Computed values

1. sublimation Mn2(C7H12N3)2(C5H5)2(s) → Mn2(C7H12N3)2(C5H5)2(g) (C7H12N3 has SMILES C1CN=C2[N-]CCCN2C1), crystal of discrete molecules packed in P1̄, 1 f.u. in the primitive cell: rev-vdW-DF2 (remark: this method missed its lab check on differences between like compounds; probably too high, as the crystal has no thermal expansion or disorder; the crystal's bond lengths may be wrong, to judge by measurements; a very soft mode may overstate the entropy and pressure) entropy of sublimation at 298 K and 1 bar 279 J/(mol K)
2. the sublimation 1/2 Hf2(acac)2(OiPr)6(s) → HfC14H28O5(g), molecular crystal, space group P-1, 1 formula unit per primitive cell, hypothetical packing copied from the Zr analogue: rev-vdW-DF2 (remark: this method missed its lab check on differences between like compounds; probably too high, as the crystal has no thermal expansion or disorder) entropy of sublimation at 298 K and 1 bar 307 J/(mol K)
3. Er(iPr-guan)3 crystal, molecular solid, space group: P1̄, formula units per primitive cell: 2: rev-vdW-DF2 (remark: this method missed its lab check on differences between like compounds; probably too high, as the crystal has no thermal expansion or disorder) entropy of sublimation at 298 K and 1 bar 256 J/(mol K)